formula	system	method	remark	mean cation Bader charge in cation layer 1 (counted from the surface, mean of both faces) [e]
slab model of the tetragonal HfO<sub>2</sub> (110) surface (P42/nmc, free-standing, 2 cation layers)	Miller indices based on a 3.6 × 3.6 × 5.2 Å unit cell, relaxed in-plane lattice constants, areas taken before relaxation, unpassivated	r2SCAN+rVV10	not checked against measurements; the film left that phase as it relaxed, and what it became depends on the search	2.58